DFT results

scalar-relativistic PBE0 gives the isolated neutral Rh–Xe diatomic system (lowest electronic state found, relative to the separated-atom limit) (remark: not checked against measurements) a pair interaction energy at an interatomic distance of 2.4 Å of -0.074 eV and a pair interaction energy at an interatomic distance of 2.6 Å of -0.169 eV.
r2SCAN on HSE06 geometries gives As on Si's site next to C on O's site in α-quartz SiO2 (P3221) (charge 0, spin 1/2, about C1 symmetry, nucleus: O with 1 Si at 1.61 Å and 1 As at 1.80 Å, 2.74 Å from the atom with the most spin) a ¹⁷O quadrupole coupling constant of -5.98 MHz and a Voronoi atomic spin population ρ of 0.032 electrons.
optB88-vdW//rev-vdW-DF2 predicts that H atom transfer from adsorbed NbH₂ to the Si-terminated NbSi₂(101̄2) surface, leaving NbH* (remark: this method puts whole depositions too far uphill; the surface itself rearranges) has a reaction energy E_rxn, non-interacting separate adsorbates of 0.05 eV.
HSE06 on r2SCAN geometries gives an In atom (neighbours O at 2.10, 2.10, 2.11, 2.17 and 2.32 Å; nearest metal Zn at 3.08 Å; 5.3 Å from the defect) at an O vacancy (charge +1; the missing O was bonded to 3 In; nearest metals In at 2.1 Å, In at 2.2 Å, In at 2.6 Å, In at 3.3 Å and Zn at 3.5 Å) in amorphous multicomponent oxide with In, Ga and Zn cations in a mole ratio of 2:1:2 (remark: not checked against measurements; a learned potential made the glass; this method's Ga and In couplings were 30 to 70% too small in two measured radicals; the isotropic part lacks core polarization; this form is never the stable one in HSE06) an isotropic hyperfine interaction with the indium-115 nucleus of 55.7 MHz, a principal ¹¹⁵In hyperfine coupling constant of least magnitude of 54.7 MHz, a principal ¹¹⁵In hyperfine coupling constant of intermediate magnitude of 54.9 MHz and a principal ¹¹⁵In hyperfine coupling constant of greatest magnitude of 57.5 MHz.
optB88-vdW//rev-vdW-DF2 gives CH₃CH₂CH₂C* → CH₃CH₂CHC* + H* on Ir(111) (remark: not checked against measurements) a reaction energy E_rxn, non-interacting separate adsorbates of 0.05 eV.
vdW-DF2 gives SiH₄ on H-precovered Ru(0001) at one monolayer, H in fcc hollows (molecular adsorption, coverage 0.99 nm⁻²) (remark: not checked against measurements) a binding energy to the surface (negative if bound) of -0.19 eV.
transition-state theory on HSE06-D3(BJ)//r2SCAN+rVV10 gives HfCl4 adsorbed on a full inhibitor layer of acetic acid (bound by AcOH + OH* → C2H3O2* + H2O; 3.4 per nm²) on a-WO₃ with 4.1 OH/nm² (W native oxide model) (simulation cell cross-section 1.46 nm²) (remark: not checked against measurements; one patch of a glass that a learned potential made; with estimated vibrations) an E_a(molecular desorption, 250 °C) in the Arrhenius rate law of 1.40 eV, a log10 of the rate coefficient for molecular desorption in s⁻¹ at 150 °C of 1.6, a log10 of the rate coefficient for molecular desorption in s⁻¹ at 250 °C of 4.8 and a log10 of the rate coefficient for molecular desorption in s⁻¹ at 350 °C of 6.9.
LAK predicts that δ-Ni₂Si (remark: not checked against measurements) has a G/A (ballistic) across (111) of 0.651 ×10¹⁵ S/m² and a direction-averaged specific Sharvin conductance of 0.642 ×10¹⁵ S/m².
HSE06 on r2SCAN+rVV10 geometries gives ZrO₂ in the tetragonal P42/nmc phase with 12.5% indium and 12.5% tantalum substitution on the cation sublattice (zero pressure, one Zr₂₄In₄Ta₄O₆₄ SQS) (remark: not checked against measurements) a shift of the highest occupied level from its position in the polar Pca2_1 phase, using anion alignment of -0.11 eV and a lowest unoccupied level relative to that of the polar Pca21 phase, aligned at the anions of 0.11 eV.
scalar-relativistic r2SCAN gives the isolated neutral O–Nb diatomic system (lowest-energy state found, separate α and β spatial orbitals) an expectation value of the total spin-squared operator S² at r = 0.15 Å of 0.75, an expectation value of the total spin-squared operator S² at r = 0.2 Å of 0.75, an expectation value of the total spin-squared operator S² at r = 0.25 Å of 0.75, an expectation value of the total spin-squared operator S² at r = 0.3 Å of 0.75, an expectation value of the total spin-squared operator S² at r = 0.35 Å of 0.75 and an expectation value of the total spin-squared operator S² at r = 0.4 Å of 0.75.
PBEsol ΔSCF on r2SCAN+rVV10 geometries predicts that an O atom (in C5H2F6O2; bonded to C, and to Si of the surface; accepting an H bond from O) of reacted hexafluoroacetylacetone (enol) (inserted into a surface Si-Si bond) on Si(100)-(2×1) slab with one OH at the same end of every dimer in a row and one H at the opposite end (adsorbed at an areal density of 0.85/nm²) (remark: its lab check passed, but had no case like this; other products may be lower) has a BE(O 1s) relative to E_vac of the surface prior to adsorption (single-line experimental calibration) of 536.82 eV.
a mean-field microkinetic model on RPBE//rev-vdW-DF2 (worse than guessing on published processes) predicts that thermal ALD of RuAl on Al-terminated RuAl(100) from RuCp2, then Al(CH3)2Cl, then H2 (doses: 10 Pa for 2 s then 100 Pa for 10 s then 100 Pa for 10 s, with 5 s purges) (remark: this model missed its lab check; the model has no sink for the precursor's carbon, so any that stays limits growth; no growth of RuAl; that may be false, as this functional puts deposition too far uphill) has a net GPC (Al, 100 °C) of 0.00 atoms/nm² and a net GPC (Ru, 100 °C) of 0.00 atoms/nm².